Relaxed structures from a DFT study of these cases:
- an O vacancy with added H near the interface of HfO2 on GaN(0001)
- an O vacancy near the interface of HfO2 on GaN(0001)

They can include metastable forms and reference structures, such as a clean host or a free molecule. Learned potentials proposed many of the starting structures, and made any amorphous part.

A periodic cell (Ga75H5Hf36N75O72, charge +3), relaxed in r2SCAN:
263
Lattice="11.4785 0 0 -0.4415 11.47 0 0.3635 -0.1144 23.3649" pbc="T T T"
N 6.731 0.467 0.087
N 8.965 2.658 0.147
N 5.775 3.477 0.096
N 2.565 4.088 0.089
N 10.274 7.903 0.065
N 1.006 10.307 0.078
N 0.619 1.756 0.189
N 10.991 4.769 0.162
N 4.855 6.461 0.178
N 1.826 7.076 0.24
N 7.001 8.683 0.193
N 4.146 9.4 0.169
N 8.014 5.685 0.283
N 9.356 11.004 0.269
N 3.677 1.066 0.364
Ga 0.545 8.488 0.72
Ga 8.835 9.136 0.65
Ga 8.495 0.9 0.809
Ga 7.548 3.849 0.816
Ga 4.37 4.649 0.753
Ga 9.838 6.151 0.825
Ga 5.833 10.12 0.821
Ga 2.81 10.674 0.755
Ga 0.134 0.046 0.908
Ga 5.408 1.707 0.854
Ga 2.278 2.3 0.938
Ga 10.742 2.993 0.882
Ga 1.237 5.305 0.874
Ga 3.545 7.7 0.944
Ga 6.642 6.916 0.958
N 4.428 4.65 2.743
N 0.498 8.477 2.71
N 8.877 9.218 2.678
N 2.72 10.748 2.744
N 0.065 0.035 2.828
N 8.461 0.832 2.762
N 5.376 1.618 2.793
N 10.666 3.079 2.838
N 7.564 3.886 2.778
N 1.341 5.384 2.815
N 9.769 6.173 2.784
N 5.807 10.049 2.779
N 2.271 2.341 2.861
N 6.656 6.931 2.857
N 3.564 7.709 2.855
Ga 6.699 0.343 3.416
Ga 3.611 1.053 3.406
Ga 8.886 2.605 3.424
Ga 5.782 3.407 3.401
Ga 2.689 4.137 3.436
Ga 11.063 4.878 3.442
Ga 8.009 5.665 3.43
Ga 4.877 6.415 3.431
Ga 1.777 7.188 3.403
Ga 10.204 7.979 3.36
Ga 7.127 8.752 3.382
Ga 4.045 9.507 3.412
Ga 0.966 10.23 3.403
Ga 9.315 10.985 3.381
Ga 0.499 1.818 3.469
N 10.189 7.976 5.338
N 7.11 8.744 5.349
N 6.678 0.324 5.367
N 3.586 1.067 5.365
N 0.475 1.834 5.423
N 8.871 2.609 5.398
N 5.782 3.389 5.361
N 2.682 4.137 5.391
N 11.062 4.894 5.409
N 7.986 5.677 5.386
N 4.884 6.437 5.376
N 1.786 7.192 5.365
N 4.024 9.494 5.368
N 0.932 10.246 5.37
N 9.308 11.012 5.353
Ga 11.51 0.035 5.992
Ga 8.436 0.813 6
Ga 5.351 1.592 5.971
Ga 2.258 2.337 5.98
Ga 10.63 3.113 6.026
Ga 7.544 3.893 5.991
Ga 4.454 4.656 5.981
Ga 1.356 5.415 5.995
Ga 9.751 6.204 5.984
Ga 6.65 6.969 5.975
Ga 3.554 7.715 5.98
Ga 0.469 8.467 5.99
Ga 8.866 9.239 5.998
Ga 5.785 10.01 5.987
Ga 2.698 10.756 5.995
N 5.346 1.589 7.926
N 2.243 2.331 7.946
N 4.445 4.659 7.926
N 6.63 6.987 7.94
N 3.537 7.715 7.946
N 5.766 10.016 7.946
N 11.495 0.047 7.97
N 8.421 0.817 7.975
N 7.539 3.906 7.968
N 1.347 5.408 7.972
N 9.74 6.213 7.956
N 0.457 8.461 7.955
N 8.854 9.255 7.971
N 2.682 10.757 7.957
N 10.621 3.119 8.057
Ga 3.592 1.069 8.545
Ga 5.751 3.374 8.526
Ga 2.693 4.119 8.516
Ga 7.958 5.728 8.53
Ga 4.865 6.448 8.548
Ga 6.647 0.312 8.591
Ga 0.499 1.805 8.556
Ga 8.811 2.592 8.561
Ga 11.051 4.956 8.553
Ga 1.784 7.201 8.582
Ga 10.171 7.995 8.608
Ga 7.083 8.767 8.604
Ga 4.016 9.486 8.578
Ga 0.911 10.24 8.556
Ga 9.295 11.02 8.634
N 3.602 1.071 10.5
N 5.752 3.385 10.47
N 2.706 4.08 10.46
N 7.939 5.777 10.484
N 4.83 6.444 10.505
N 4.007 9.48 10.546
N 0.899 10.233 10.504
N 6.648 0.333 10.553
N 0.478 1.824 10.627
N 8.804 2.61 10.635
N 11.02 4.941 10.624
N 1.748 7.157 10.571
N 10.159 8 10.583
N 7.064 8.81 10.567
N 9.294 11.046 10.618
Ga 10.601 3.118 10.794
Ga 7.48 4 10.984
Ga 2.299 2.32 11.094
Ga 4.446 4.655 11.082
Ga 1.397 5.319 11.065
Ga 6.576 7.039 11.115
Ga 2.667 10.756 11.058
Ga 11.518 -0.015 11.225
Ga 8.378 0.781 11.246
Ga 5.351 1.622 11.154
Ga 9.665 6.244 11.169
Ga 3.519 7.714 11.16
Ga 0.451 8.484 11.16
Ga 8.819 9.267 11.283
Ga 5.73 10.061 11.254
O 7.339 4.293 12.812
O 1.738 5.025 12.892
O 6.205 7.162 12.932
H 8.81 9.231 12.862
O 2.553 10.914 12.876
O 5.434 1.683 13.027
O 2.415 2.261 13.012
O 4.503 4.565 12.972
O 3.282 7.822 13.027
O 9.362 6.547 13.081
H 9.2 7.513 13.111
O 0.597 8.456 13.065
O 5.568 10.238 13.141
O -0.184 11.398 13.063
O 8.172 0.807 13.163
Hf 1.507 6.803 13.867
Hf 7.568 2.665 13.967
Hf 4.084 0.645 14.116
Hf 6.101 5.475 14.064
Hf 0.71 1.499 14.166
Hf 3.062 3.856 14.158
Hf 4.904 8.502 14.208
Hf 1.444 9.859 14.415
O 9.121 3.728 14.775
Hf 7.083 11.041 14.753
O 11.418 5.812 14.87
O 4.71 6.574 14.889
O 6.816 8.971 14.919
O 3.452 10.155 15.018
O 2.042 0.458 15.11
O 6.185 3.567 15.096
Hf 9.4 5.892 15.15
O 1.405 3.102 15.295
O 2.521 5.517 15.271
O 10.609 1.492 15.375
O 1.858 7.991 15.431
O 5.639 0.38 15.504
O 3.903 2.349 15.49
O 7.397 6.105 15.517
O 7.805 1.505 15.699
O 0.021 9.851 15.831
O 8.713 10.487 15.824
O 9.627 7.672 16.198
O 4.534 8.472 16.345
Hf 0.864 4.757 16.426
Hf 3.582 6.794 16.619
Hf 7.838 8.673 16.627
Hf 9.287 2.782 16.704
Hf 10.377 11.375 16.704
Hf 5.864 2.15 16.759
Hf 4.38 10.433 16.948
O 9.268 4.987 16.997
O 4.989 5.334 17.113
O 6.433 10.182 17.089
Hf 2.519 2.075 17.219
Hf -0.021 8.331 17.36
O 0.836 1.065 17.541
O 7.41 3.247 17.478
O 11.176 3.531 17.486
O 2.489 4.243 17.455
Hf 7.048 5.311 17.602
O 0.341 6.269 17.613
O 3.512 0.362 17.752
O 7.016 7.364 17.932
O 9.782 1.211 17.97
O 1.805 8.728 17.979
O 4.4 2.679 18.21
O 10.668 10.019 18.229
O 6.01 0.692 18.251
O 3.398 6.654 18.66
O 8.261 9.439 18.677
Hf 10.286 5.403 18.846
O 4.516 9.669 18.814
Hf 3.977 4.674 18.854
O 10.295 7.516 19.14
Hf 11.417 2.109 19.178
O 8.338 5.648 19.178
Hf 6.482 10.447 19.179
O 1.938 2.58 19.299
O 5.982 4.721 19.279
O 9.999 3.55 19.641
Hf 2.92 8.626 19.593
Hf 4.369 0.923 19.725
Hf 7.974 7.543 19.82
Hf 9.704 10.328 19.977
O 11.419 0.444 20.346
O 8.415 0.056 20.4
O 6.481 8.834 20.448
O 2.568 10.501 20.355
O 5.809 -0.098 20.736
O 5.584 2.345 20.739
O 1.597 4.965 20.754
O 1.49 7.6 20.816
O 4.09 4.638 20.973
O 10.217 5.751 21.043
O 11.376 9.649 21.029
O 4.063 7.642 21.056
O 9.125 8.668 21.1
O 2.955 1.367 21.249
Hf 6.192 4.326 21.228
O 11.576 2.765 21.276
O 7.952 3.261 21.29
O 6.894 6.399 21.288
Hf 10.959 7.667 21.283
Hf 7.162 1.241 21.482
Hf 2.012 3.175 21.509
Hf 1.136 11.175 21.49
Hf 9.953 3.83 21.704
Hf 2.771 6.247 21.687
Hf 5.763 7.993 22.095
H 9.761 10.991 22.622
H 3.977 1.052 22.713
H 8.245 5.797 22.656

A periodic cell (Ga75H5Hf36N75O72, charge +3), relaxed in r2SCAN:
263
Lattice="11.4785 0 0 -0.4415 11.47 0 0.3635 -0.1144 23.3649" pbc="T T T"
N 6.738 0.469 0.081
N 5.779 3.488 0.102
N 2.578 4.097 0.083
N 10.28 7.906 0.069
N 1.013 10.305 0.083
N 0.622 1.763 0.207
N 8.973 2.659 0.156
N 10.99 4.771 0.176
N 4.855 6.469 0.177
N 1.83 7.083 0.245
N 7.004 8.686 0.193
N 4.147 9.403 0.163
N 8.015 5.69 0.288
N 9.361 11.005 0.266
N 3.682 1.069 0.376
Ga 8.837 9.138 0.644
Ga 0.548 8.488 0.729
Ga 8.5 0.9 0.81
Ga 5.414 1.715 0.847
Ga 7.552 3.854 0.817
Ga 4.376 4.657 0.757
Ga 9.838 6.154 0.829
Ga 5.833 10.122 0.817
Ga 2.816 10.676 0.763
Ga 0.138 0.051 0.903
Ga 2.282 2.309 0.939
Ga 10.749 2.996 0.892
Ga 1.24 5.308 0.87
Ga 3.549 7.708 0.948
Ga 6.642 6.92 0.957
N 4.425 4.658 2.747
N 0.493 8.48 2.714
N 8.871 9.22 2.676
N 2.715 10.749 2.748
N 0.061 0.036 2.828
N 8.454 0.833 2.761
N 5.373 1.623 2.788
N 10.662 3.084 2.845
N 7.557 3.893 2.778
N 1.338 5.392 2.812
N 9.762 6.179 2.787
N 5.798 10.051 2.776
N 2.269 2.349 2.863
N 6.649 6.936 2.857
N 3.558 7.715 2.859
Ga 6.688 0.345 3.411
Ga 3.608 1.056 3.4
Ga 8.878 2.61 3.415
Ga 5.776 3.411 3.399
Ga 2.684 4.146 3.433
Ga 11.058 4.886 3.437
Ga 8.002 5.671 3.43
Ga 4.872 6.423 3.435
Ga 1.771 7.193 3.408
Ga 10.198 7.983 3.361
Ga 7.119 8.756 3.379
Ga 4.038 9.51 3.419
Ga 0.96 10.231 3.405
Ga 9.309 10.985 3.377
Ga 0.496 1.82 3.465
N 10.18 7.981 5.337
N 7.091 8.746 5.347
N 6.655 0.324 5.362
N 3.574 1.066 5.359
N 0.465 1.838 5.421
N 8.854 2.614 5.382
N 5.766 3.391 5.36
N 2.67 4.148 5.385
N 11.051 4.906 5.401
N 7.973 5.685 5.385
N 4.871 6.446 5.382
N 1.771 7.201 5.373
N 4.005 9.499 5.378
N 0.919 10.245 5.372
N 9.291 11.011 5.35
Ga 11.496 0.035 5.979
Ga 8.415 0.82 5.973
Ga 5.332 1.595 5.97
Ga 2.255 2.345 5.964
Ga 10.613 3.125 6.002
Ga 7.53 3.9 5.982
Ga 4.44 4.664 5.976
Ga 1.342 5.422 5.996
Ga 9.739 6.211 5.984
Ga 6.638 6.974 5.983
Ga 3.537 7.72 5.99
Ga 0.452 8.471 6.005
Ga 8.848 9.231 5.991
Ga 5.768 10.01 5.99
Ga 2.678 10.762 6.001
N 8.381 0.824 7.94
N 5.316 1.592 7.931
N 2.245 2.343 7.924
N 4.428 4.67 7.92
N 11.469 0.048 7.958
N 10.594 3.135 8.017
N 7.521 3.911 7.955
N 1.331 5.418 7.972
N 9.726 6.222 7.95
N 6.615 6.988 7.953
N 3.513 7.722 7.961
N 0.43 8.469 7.981
N 8.823 9.232 7.96
N 5.734 10.013 7.956
N 2.645 10.765 7.971
Ga 0.485 1.833 8.479
Ga 8.794 2.592 8.528
Ga 5.734 3.385 8.509
Ga 2.678 4.13 8.51
Ga 7.955 5.727 8.534
Ga 6.619 0.313 8.573
Ga 3.565 1.072 8.561
Ga 11.032 4.966 8.553
Ga 4.847 6.453 8.551
Ga 1.76 7.206 8.6
Ga 10.142 7.988 8.645
Ga 7.056 8.768 8.618
Ga 3.976 9.496 8.589
Ga 0.879 10.246 8.575
Ga 9.243 11.011 8.561
N 5.735 3.397 10.448
N 6.605 0.327 10.544
N 3.571 1.068 10.538
N 0.477 1.863 10.483
N 2.696 4.093 10.456
N 7.944 5.757 10.481
N 4.817 6.45 10.513
N 9.207 11.027 10.511
N 8.79 2.591 10.603
N 11.007 4.942 10.597
N 1.72 7.169 10.599
N 10.123 7.99 10.622
N 7.015 8.813 10.602
N 3.933 9.502 10.56
N 0.825 10.265 10.569
Ga 10.583 3.127 10.748
Ga 11.402 0.085 10.997
Ga 7.476 3.982 10.967
Ga 5.338 1.648 11.124
Ga 2.257 2.337 11.072
Ga 4.434 4.659 11.087
Ga 1.367 5.317 11.062
Ga 6.589 7.004 11.078
Ga 2.6 10.767 11.136
Ga 8.337 0.772 11.196
Ga 3.498 7.716 11.164
Ga 0.404 8.482 11.217
Ga 5.658 10.073 11.245
Ga 9.647 6.228 11.294
Ga 8.794 9.262 11.312
O 10.95 0.638 12.78
O 7.333 4.163 12.8
O 1.737 4.997 12.895
O 6.327 7.044 12.922
H 8.825 9.449 12.864
O 5.535 1.685 12.989
O 2.263 2.264 12.989
O 4.51 4.508 12.979
O 3.384 7.798 13.034
O 2.417 10.927 12.983
H 10.035 0.407 13.053
O 9.467 6.236 13.108
O 0.668 8.444 13.116
O 8.249 0.727 13.186
O 5.317 10.267 13.17
Hf 1.584 6.763 13.876
Hf 4.269 0.535 14.032
Hf 7.654 2.589 13.994
Hf 3.062 3.786 14.135
Hf 6.183 5.328 14.09
Hf 5.183 8.345 14.062
Hf 0.527 1.721 14.199
Hf 1.484 9.753 14.578
O 9.147 3.707 14.781
O 7.016 8.956 14.832
O 4.82 6.505 14.855
Hf 7.207 11.011 14.925
O 0.052 5.859 14.975
Hf 9.469 5.87 15.008
O 1.215 0.204 15.054
O 6.193 3.466 15.099
O 2.621 5.463 15.27
O 10.511 1.588 15.449
O 3.815 2.152 15.399
O 1.411 3.102 15.363
O 2.07 7.921 15.44
O 3.146 10.535 15.362
O 5.738 0.353 15.487
O 7.457 6.025 15.51
O 7.868 1.493 15.768
O -0.004 9.546 15.891
O 8.87 10.496 15.871
O 4.611 8.596 16.085
O 9.656 7.597 16.277
Hf 0.948 4.806 16.5
Hf 3.716 6.87 16.518
Hf 7.954 8.632 16.632
Hf 10.645 11.352 16.613
Hf 5.946 2.127 16.791
Hf 9.347 2.768 16.786
O 9.301 4.938 17.026
O 6.54 10.198 17.006
Hf 4.427 10.488 16.962
O 5.095 5.352 17.087
Hf 2.607 2.126 17.301
O 7.437 3.216 17.53
O 11.264 3.555 17.543
O 2.586 4.237 17.474
Hf 11.423 8.262 17.491
O 0.951 1.084 17.582
Hf 7.151 5.305 17.593
O 0.408 6.237 17.752
O 3.566 0.395 17.859
O 7.06 7.365 17.922
O 9.925 1.181 17.983
O 1.798 8.744 17.997
O 6.049 0.64 18.237
O 4.494 2.713 18.193
O 10.724 10.062 18.231
O 3.479 6.706 18.555
O 8.314 9.42 18.671
O 4.592 9.584 18.746
Hf 4.086 4.742 18.813
Hf 10.303 5.348 18.855
Hf 11.457 2.091 19.198
O 8.369 5.649 19.206
O 10.273 7.5 19.179
Hf 6.539 10.421 19.154
O 2.002 2.596 19.345
O 6.057 4.724 19.286
O 9.992 3.5 19.645
Hf 2.953 8.606 19.564
Hf 4.399 0.912 19.775
Hf 8.017 7.543 19.833
Hf 9.754 10.345 19.962
O 8.449 0.053 20.377
O 11.475 0.444 20.391
O 6.52 8.836 20.448
O 2.658 10.479 20.367
O 5.415 11.343 20.714
O 5.611 2.331 20.756
O 1.605 4.98 20.795
O 1.526 7.59 20.805
O 4.121 4.653 20.942
O 4.098 7.612 21.026
O -0.046 9.623 20.984
O 10.241 5.731 21.059
O 9.164 8.687 21.11
Hf 6.216 4.33 21.233
O 2.981 1.338 21.273
O 11.606 2.782 21.28
O 7.967 3.251 21.303
O 6.918 6.403 21.305
Hf 10.986 7.654 21.294
Hf 7.195 1.228 21.474
Hf 2.046 3.179 21.489
Hf 1.191 11.134 21.485
Hf 9.97 3.818 21.715
Hf 2.798 6.244 21.704
Hf 5.775 7.994 22.086
H 9.765 10.995 22.619
H 3.974 1.051 22.725
H 8.25 5.801 22.66

A periodic cell (Ga75H5Hf36N75O72, charge +1, net moment 2 μB), relaxed in r2SCAN:
263
Lattice="11.4785 0 0 -0.4415 11.47 0 0.3635 -0.1144 23.3649" pbc="T T T"
N 6.736 0.469 0.074
N 8.961 2.654 0.129
N 5.775 3.476 0.094
N 2.575 4.087 0.076
N 10.279 7.91 0.054
N 1.01 10.303 0.07
N 0.626 1.754 0.17
N 10.988 4.769 0.16
N 4.857 6.458 0.155
N 1.83 7.079 0.236
N 7.004 8.683 0.182
N 4.149 9.397 0.159
N 8.018 5.684 0.264
N 9.359 11.002 0.257
N 3.683 1.058 0.364
Ga 0.549 8.485 0.725
Ga 8.835 9.136 0.65
Ga 8.498 0.895 0.804
Ga 7.545 3.848 0.811
Ga 4.373 4.646 0.754
Ga 9.84 6.155 0.82
Ga 5.837 10.12 0.817
Ga 2.814 10.667 0.76
Ga 0.136 0.045 0.896
Ga 5.413 1.706 0.853
Ga 2.284 2.299 0.929
Ga 10.743 2.987 0.87
Ga 1.242 5.302 0.864
Ga 6.642 6.916 0.946
Ga 3.552 7.694 0.943
N 4.43 4.644 2.74
N 0.501 8.467 2.707
N 8.879 9.208 2.672
N 2.722 10.737 2.742
N 0.068 0.025 2.814
N 8.463 0.822 2.751
N 5.379 1.61 2.788
N 2.275 2.335 2.849
N 10.669 3.07 2.82
N 7.565 3.881 2.766
N 1.345 5.377 2.801
N 9.769 6.167 2.772
N 6.658 6.922 2.845
N 5.808 10.04 2.771
N 3.567 7.699 2.851
Ga 6.7 0.334 3.418
Ga 3.613 1.045 3.406
Ga 8.888 2.598 3.415
Ga 5.786 3.399 3.405
Ga 2.69 4.13 3.438
Ga 11.066 4.87 3.434
Ga 8.012 5.656 3.432
Ga 4.881 6.406 3.438
Ga 1.78 7.176 3.411
Ga 10.206 7.967 3.364
Ga 7.128 8.741 3.383
Ga 4.047 9.496 3.418
Ga 0.966 10.22 3.406
Ga 9.318 10.976 3.382
Ga 0.502 1.808 3.462
N 10.193 7.955 5.334
N 7.108 8.724 5.345
N 9.309 10.995 5.35
N 6.677 0.307 5.364
N 3.586 1.051 5.36
N 0.48 1.818 5.406
N 8.872 2.595 5.372
N 5.785 3.373 5.362
N 2.682 4.125 5.388
N 11.067 4.882 5.388
N 7.992 5.66 5.384
N 4.888 6.422 5.38
N 1.788 7.175 5.371
N 4.026 9.478 5.37
N 0.932 10.228 5.368
Ga 11.514 0.025 5.996
Ga 8.437 0.809 5.995
Ga 5.349 1.576 5.977
Ga 2.258 2.323 5.986
Ga 10.631 3.101 6.018
Ga 7.555 3.872 6.003
Ga 4.453 4.639 5.989
Ga 1.35 5.395 6.017
Ga 9.761 6.18 6.001
Ga 6.658 6.948 5.987
Ga 3.555 7.698 5.994
Ga 0.467 8.448 6.002
Ga 8.868 9.214 5.996
Ga 5.788 9.992 5.997
Ga 2.697 10.742 5.998
N 5.338 1.566 7.931
N 2.245 2.314 7.944
N 4.446 4.637 7.931
N 11.496 0.034 7.97
N 8.416 0.814 7.958
N 10.623 3.102 7.992
N 7.555 3.873 7.971
N 1.338 5.382 7.99
N 9.756 6.179 7.963
N 6.639 6.957 7.951
N 3.537 7.696 7.961
N 0.452 8.439 7.968
N 8.853 9.213 7.96
N 5.766 9.993 7.957
N 2.679 10.737 7.957
Ga 5.764 3.354 8.524
Ga 2.69 4.099 8.533
Ga 7.98 5.692 8.542
Ga 6.654 0.298 8.587
Ga 3.582 1.048 8.556
Ga 0.479 1.825 8.562
Ga 8.865 2.576 8.607
Ga 11.038 4.889 8.624
Ga 4.87 6.423 8.555
Ga 1.779 7.174 8.598
Ga 10.167 7.953 8.639
Ga 7.087 8.739 8.614
Ga 4.009 9.472 8.594
Ga 0.911 10.219 8.555
Ga 9.272 10.993 8.582
N 3.599 1.034 10.519
N 5.757 3.359 10.466
N 2.707 4.056 10.486
N 7.968 5.722 10.486
N 4.843 6.417 10.517
N 0.89 10.212 10.521
N 9.248 11.006 10.539
N 6.649 0.306 10.555
N 0.497 1.81 10.564
N 8.847 2.574 10.635
N 11.019 4.881 10.632
N 1.752 7.142 10.597
N 10.152 7.961 10.616
N 7.061 8.771 10.59
N 3.991 9.473 10.57
Ga 11.47 0.009 11.012
Ga 7.512 3.939 10.968
Ga 5.354 1.599 11.137
Ga 2.289 2.285 11.096
Ga 4.453 4.624 11.088
Ga 1.367 5.295 11.059
Ga 6.621 6.969 11.075
Ga 2.646 10.736 11.117
Ga 8.383 0.77 11.227
Ga 10.632 3.078 11.246
Ga 3.528 7.689 11.16
Ga 0.436 8.459 11.181
Ga 5.728 10.043 11.245
Ga 9.682 6.19 11.286
Ga 8.826 9.233 11.3
O 7.317 4.15 12.802
O 11.271 0.046 12.916
O 1.737 5.051 12.906
O 6.333 7.016 12.92
H 8.852 9.435 12.863
O 5.419 1.618 13.001
O 4.486 4.512 12.992
O 3.393 7.799 13.036
O 2.442 10.931 12.958
O 2.391 2.193 13.053
O 9.431 6.261 13.101
O 0.654 8.498 13.09
O 8.204 0.752 13.203
O 5.548 10.184 13.162
H 10.038 11.01 13.163
Hf 1.56 6.849 13.867
Hf 7.711 2.604 14.005
Hf 5.208 8.337 14.038
Hf 4.022 0.749 14.09
Hf 0.389 1.782 14.068
Hf 2.976 3.885 14.13
Hf 6.152 5.303 14.082
Hf 1.417 9.874 14.529
O 9.142 3.753 14.822
Hf 7.088 11.026 14.848
O 4.819 6.51 14.877
O 7.018 8.931 14.877
Hf 9.438 5.92 14.996
O 0.022 5.952 14.968
O 1.256 0.379 15.075
O 6.182 3.448 15.077
O 1.219 3.239 15.173
O 2.576 5.549 15.302
O 10.449 1.609 15.393
O 2.016 8.023 15.421
O 3.069 10.626 15.368
O 5.63 0.439 15.466
O 3.717 2.308 15.494
O 7.429 5.981 15.507
O 7.817 1.506 15.778
O -0.061 9.64 15.847
O 8.815 10.566 15.817
O 4.557 8.66 16.039
O 9.632 7.649 16.253
Hf 0.896 4.839 16.468
Hf 3.684 6.934 16.495
Hf 11.05 -0.045 16.569
Hf 7.974 8.745 16.637
Hf 5.918 2.177 16.767
Hf 9.312 2.813 16.785
Hf 4.378 10.537 16.93
O 9.288 4.992 17.036
O 6.479 10.252 16.985
O 5.063 5.386 17.092
Hf 2.567 2.138 17.353
Hf 11.402 8.317 17.442
O 7.412 3.27 17.517
O 11.235 3.58 17.532
O 2.531 4.241 17.45
O 0.896 1.119 17.602
Hf 7.131 5.364 17.582
O 0.376 6.286 17.727
O 3.524 0.422 17.895
O 7.061 7.423 17.898
O 9.882 1.224 17.97
O 1.759 8.806 17.998
O 6.017 0.692 18.237
O 4.456 2.739 18.232
O 10.669 10.101 18.189
O 3.432 6.744 18.53
O 8.271 9.495 18.675
O 4.561 9.622 18.728
Hf 4.053 4.775 18.786
Hf 10.282 5.405 18.844
Hf 6.493 10.472 19.141
Hf 11.406 2.132 19.2
O 8.345 5.7 19.205
O 10.249 7.556 19.151
O 6.028 4.768 19.279
O 1.943 2.638 19.363
O 9.965 3.558 19.64
Hf 2.931 8.647 19.554
Hf 4.397 0.967 19.778
Hf 7.991 7.596 19.815
Hf 9.734 10.392 19.942
O 8.432 0.107 20.376
O 11.458 0.476 20.378
O 6.49 8.879 20.444
O 2.647 10.501 20.392
O 5.844 -0.082 20.719
O 5.604 2.376 20.758
O 1.565 4.999 20.813
O 1.503 7.617 20.793
O 4.095 4.698 20.92
O 10.227 5.781 21.049
O 4.08 7.642 21.011
O 11.416 9.663 20.964
O 9.146 8.733 21.093
Hf 6.188 4.378 21.221
O 2.964 1.378 21.262
O 11.553 2.799 21.284
O 7.947 3.305 21.295
O 6.909 6.442 21.287
Hf 10.965 7.697 21.279
Hf 7.19 1.274 21.485
Hf 1.995 3.193 21.506
Hf 1.174 11.167 21.489
Hf 9.941 3.865 21.714
Hf 2.776 6.269 21.683
Hf 5.761 8.016 22.079
H 8.247 5.808 22.64
H 9.757 10.979 22.608
H 3.982 1.044 22.714
